compound  space group  system  method  result
O6 Ru2 Zn1  P321, no. 150  300 K  r2SCAN  phonon frequency below which 50% of the heat is carried for a grain size of 100 nm 93 1/cm; phonon frequency below which 90% of the heat is carried for a grain size of 100 nm 237 1/cm
Mo1 O6 Te1  R-3, no. 148  600 K  r2SCAN  lattice thermal conductivity (k<sub>L</sub>) 9.5 W/mK; isotopically pure lattice thermal conductivity 9.5 W/mK; κ<sub>L</sub> at 100 nm grain size 7.6 W/mK; lattice thermal diffusivity α<sub>L</sub> 3.0 mm²/s; volumetric heat capacity at constant volume 3.12 MJ/(m³ K); heat-capacity-weighted mean anharmonic linewidth relative to frequency (%) 4.1
K1 Nd1 O3 Pd1  C2/m, no. 12  holes in the valence band  HSE06  thermopower S with 1e+18 carriers/cm³ at 600 K 780 uV/K; thermopower S with 1e+19 carriers/cm³ at 600 K 582 uV/K; thermopower S with 1e+20 carriers/cm³ at 600 K 384 uV/K; thermopower S with 1e+21 carriers/cm³ at 600 K 185 uV/K
low-temperature Mn<sub>4</sub>Al<sub>11</sub>  -  Mn(2p) photoemission peak, reference: ferromagnetic MnP, in space group 62  r2SCAN  binding energy with respect to E<sub>F</sub> 638.30 eV; core-electron binding energy shift (ΔCEBE) -0.40 eV; initial-state contribution to the core-level shift -0.55 eV; final-state part of the XPS binding energy shift 0.15 eV
Ge1 Nb1 Ni1  Pnma, no. 62  -  r2SCAN  a-axis CTE at 300 K 7.6 ppm/K; thermal expansion coefficient along the b axis at 300 K 11.2 ppm/K; c-axis CTE at 300 K 7.2 ppm/K
Au1 Ba2 O6 Sc1  Fm-3m, no. 225  600 K  r2SCAN  median mean free path of heat carriers 19 nm; thermal-conductivity-weighted median phonon group velocity 3.2 km/s; median τ of heat-carrying phonons 6.4 ps
BaZnO2  Cmcm  -  HSE06  ε<sub>∞</sub> 3.87; index of refraction (n) 1.97; birefringence 0.079; sub-bandgap reflectance 0.106; electronic dipole polarizability 7.23 Å³ per formula unit
keithconnite (Pd<sub>20</sub>Te<sub>7</sub>)  -  -  PBEsol  plasma energy ħω_p along a 2.5 eV; c-axis plasma frequency 2.2 eV
Ba1 C8 N8 Pt2 Rb2  P4/mmm, no. 123  -  r2SCAN  mean force-constant self-term for Rb 20 N/m; mean force-constant self-term for Ba 76 N/m; mean force-constant self-term for Pt 433 N/m; mean force-constant self-term for C 746 N/m; mean force-constant self-term for N 626 N/m
Br1 N1 Th1  P4/nmm, no. 129  -  r2SCAN+rVV10  minimum thorium–nitrogen bond distance d<sub>min</sub> 2.35 Å; minimum thorium–bromine bond distance d<sub>min</sub> 3.32 Å
Bi4 Ca1 O9  P2/c, no. 13  holes in the valence band  HSE06 with spin–orbit coupling  thermopower S with 1e+18 carriers/cm³ at 600 K 732 uV/K; thermopower S with 1e+19 carriers/cm³ at 600 K 534 uV/K; thermopower S with 1e+20 carriers/cm³ at 600 K 337 uV/K; thermopower S with 1e+21 carriers/cm³ at 600 K 150 uV/K
CuPt-ordered GaAlAs2  R3m  at 600 K  r2SCAN  phononic part of the thermal conductivity for heat flow along the crystallographic a axis 20 W/mK; κ<sub>ph</sub> ∥ b 20 W/mK; κ<sub>L</sub>,c 17 W/mK